{"compound": "MgSc2CSn", "space_group": "P4/mmm", "method": "r²SCAN", "cell volume per atom [Å³/atom]": 18.1}
{"compound": "CdHg4SSeTe3", "space_group": "Cm", "method": "GGA-PBEsol", "remark": "without LO-TO splitting", "top zone-centre optical mode [cm^-1]": 233}
{"compound": "SrPb2Bi", "space_group": "P4/mmm", "system": "+1.6% biaxial strain in the (110) plane", "method": "OFR2", "mean Fermi speed [10⁵ m/s]": 6.273, "total energy per atom referenced to zero strain [meV/atom]": 3.498, "average in-plane stress (σ_xx + σ_yy)/2 (tensile > 0) [GPa]": 1.262}
{"compound": "InGaAsP", "space_group": "P-4m2", "method": "r²SCAN", "lowest zone-centre optic mode frequency (negative when imaginary) [cm^-1]": 52.34}
{"compound": "Mn2RuAl3", "space_group": "P4/mmm", "method": "GGA-PBEsol", "cell volume per atom [Å³/atom]": 12.8}
{"compound": "Pd2Au7", "space_group": "P-31m", "method": "r²SCAN", "cell volume per atom [Å³/atom]": 16.9}
{"compound": "MgSnPAs", "space_group": "Cc", "method": "LAK", "m_e* [m_e]": 0.15}
{"compound": "Cd4HgSe5", "space_group": "I-4m2", "method": "WC", "calculated minimum direct band gap [eV]": 0.224}